First-principles data

RPBE predicts that Al diffusion along the Σ13 (31-40)[0001] symmetric tilt grain boundary in hcp Ru (remark: the same calculation in r2SCAN missed its lab check) has a diffusion activation energy along [0001], including any defect formation of 2.60 eV, a diffusion activation energy along [5-720], including any defect formation of 2.69 eV, a minimum activation energy over directions, referenced to bulk diffusion of -1.83 eV and a difference between grain-boundary and bulk activation energies plus segregation energy (lowest-barrier direction) of -2.52 eV.